Calculated properties

Calculations on the Ag–Cs pair (neutral atoms, isolated) (head-on impact, CM-frame energies, lowest electronic state obtained) with scalar-relativistic LDA (remark: not checked against measurements) yield a minimum internuclear distance at a collision energy of 1000 eV of 0.727 angstrom and a minimum internuclear distance at a collision energy of 3000 eV of 0.526 angstrom.